{"formula": "ZnF₂", "sg": "P3̄m1", "xc": "DFT-PBE", "ΔH_f [eV/atom]": -2.23, "experiment": "ZnF2 (P42/mnm): formation enthalpy -764.4 kJ/mol, or -2.641 eV/atom (298 K, fluorine bomb calorimetry)"}
{"formula": "CsRu(PO4)2", "sg": "P-3", "xc": "r2SCANh", "V/N [Å3/atom]": 15.4}